First-principles data

NbV (space group Cmmm, no. 65), +1.2% isotropic strain within the (010) plane / PBE / lowest zone-center optical phonon frequency (negative if imaginary) 147.5 1/cm
ScTa (space group P4/mmm) / AM05 / lowest zone-center optical phonon frequency (negative if imaginary) 36.16 1/cm
NbSiC2 (space group P63mc) / LDA / lowest zone-center optical phonon frequency (negative if imaginary) 67.55 1/cm
cuprite (dicopper oxide), -1.2% isotropic strain within the (111) plane / revPBE+D3 / lowest zone-center optical phonon frequency (negative if imaginary) 39.70 1/cm
InAlBN3 (space group P3m1, no. 156) / PET-OMat-S (machine-learned potential) / lowest zone-center optical phonon frequency (negative if imaginary) -50.19 1/cm
cesium tetrachloropalladate(II) (space group P4/mmm, no. 123), at the lattice parameters of Tl2PdCl4 / MACE-MPA-0 (machine-learned potential) / lowest zone-center optical phonon frequency (negative if imaginary) 64.82 1/cm
beta-lead difluoride / rSCAN (remark: doubtful) / lowest zone-center optical phonon frequency (negative if imaginary) 108.9 1/cm
TiIrO4 (space group Cmmm) / PBEsol / lowest zone-center optical phonon frequency (negative if imaginary) -97.05 1/cm
ordered In0.5Ga0.5N (space group P3m1, no. 156), at p = 6 GPa / GFN1-xTB (tight binding) / lowest zone-center optical phonon frequency (negative if imaginary) 75.04 1/cm
Li5SbO5 (space group C2/m, no. 12), +3% uniaxial deformation along [001] / PBEsol / lowest zone-center optical phonon frequency (negative if imaginary) 134.6 1/cm / mean electronic dielectric constant ε∞ 3.297 / directionally averaged long-wavelength refractive index 1.816
LaMg3Si2 (space group P6/mmm) / PET-OMAD-S (machine-learned potential) / lowest zone-center optical phonon frequency (negative if imaginary) 18.18 1/cm
ordered AgTa0.5Nb0.5O3 (space group Amm2, no. 38) / PBEsol / lowest zone-center optical phonon frequency (negative if imaginary) 37.94 1/cm
ordered Sn0.5Ge0.5Te2 (space group P-3m1, no. 164) / LDA / lowest zone-center optical phonon frequency (negative if imaginary) 49.37 1/cm
hafnium germanate (space group P-421m, no. 113), +1.2% isotropic strain within the (001) plane / PBEsol / lowest zone-center optical phonon frequency (negative if imaginary) 99.57 1/cm / mean electronic dielectric constant ε∞ 4.731 / directionally averaged long-wavelength refractive index 2.175 / optical anisotropy Δn (ne − no) 0.117
Mn3Ni2AgP3 (space group Amm2, no. 38) / MACE-MPA-0 (machine-learned potential) / lowest zone-center optical phonon frequency (negative if imaginary) 76.53 1/cm
ScCo4Al8 (space group I4/mmm) / PET-OMat-S (machine-learned potential) / lowest zone-center optical phonon frequency (negative if imaginary) 113.5 1/cm
BaAuTeF (space group P4/nmm, no. 129) / PBEsol / lowest zone-center optical phonon frequency (negative if imaginary) -37.37 1/cm
MgCd2SeTe2 (space group P3m1), -0.8% uniaxial strain along [1-100] / PBEsol / lowest zone-center optical phonon frequency (negative if imaginary) 27.11 1/cm
cubic indium(III) nitride, +1% isotropic strain within the (111) plane / PET-MAD-S 1.6 (machine-learned potential) / lowest zone-center optical phonon frequency (negative if imaginary) 446.8 1/cm
La2ScAlO6 (space group P4/mmm, no. 123) / MACE-MPA-0 (machine-learned potential) / lowest zone-center optical phonon frequency (negative if imaginary) -94.86 1/cm
NaRhO2 (space group Fd-3m, no. 227) / PBE / lowest zone-center optical phonon frequency (negative if imaginary) 164.8 1/cm
ordered Ta0.5Nb0.5N (space group P321, no. 150) / SevenNet-l3i5 (machine-learned potential) / lowest zone-center optical phonon frequency (negative if imaginary) 118.4 1/cm
NbTaSi2 (space group P4/mmm) / PET-MAD-S 1.6 (machine-learned potential) / lowest zone-center optical phonon frequency (negative if imaginary) -101.3 1/cm
Au2Ga (space group I4/mmm, no. 139) / rev-vdW-DF2 / lowest zone-center optical phonon frequency (negative if imaginary) 83.96 1/cm
NaAg2 (space group Fd-3m, no. 227), at p = 2.5 GPa / PBE (remark: doubtful) / lowest zone-center optical phonon frequency (negative if imaginary) 55.97 1/cm
WReO6, 2D form, both in-plane lattice constants changed by +2.4% / PBE / lowest zone-center optical phonon frequency (negative if imaginary) -32.07 1/cm
CoCuAl (space group I4mm, no. 107) / MACE-MPA-0 (machine-learned potential) / lowest zone-center optical phonon frequency (negative if imaginary) 178.0 1/cm
laurite (ruthenium disulphide) / PBEsol / lowest zone-center optical phonon frequency (negative if imaginary) 178.8 1/cm
NiCu2Al (space group F-43m, no. 216) / WC / lowest zone-center optical phonon frequency (negative if imaginary) 191.3 1/cm
RbSnF3 (space group Pm-3m, no. 221) / PBEsol (remark: doubtful) / lowest zone-center optical phonon frequency (negative if imaginary) -187.5 1/cm / mean electronic dielectric constant ε∞ 3.977 / directionally averaged long-wavelength refractive index 1.994
PtCu4Al5 (space group C2/m, no. 12) / PET-OMat-S (machine-learned potential) / lowest zone-center optical phonon frequency (negative if imaginary) 89.06 1/cm
TiAuAg2 (space group P4/mmm, no. 123) / PET-OMat-S (machine-learned potential) / lowest zone-center optical phonon frequency (negative if imaginary) 108.7 1/cm